monoclinic Ga3 In1 Se4 [#11], Hg-for-In substitution, 1 out of 4 by PBE+D3(BJ) → unit-cell parameter a 6.688 Å, lattice constant b 3.842 Å, cell length c 15.88 Å, average nearest-neighbor distance at the 4-coordinate dopant site 2.638 Å, atomic volume change ΔΩ/Ω0 -0.893 %
tetragonal Cu2 Sb2 Sr1 [#129], (110) surface plane, 9.0 Å slab by WC (remark: doubtful: it includes the strain energy of another functional's geometry) → specific surface energy 0.82 J/m²